First-principles data

Mn substitution for Ni at the (111) TB in MnP-type NiSi (substituting on the most open Ni site, one solute atom per 1.14 nm²) was studied in DFT (r2SCAN) (remark: not checked against measurements), where its ΔE$_{seg}$ from a substitutional site in bulk NiSi (negative = attractive) equals -0.33 eV.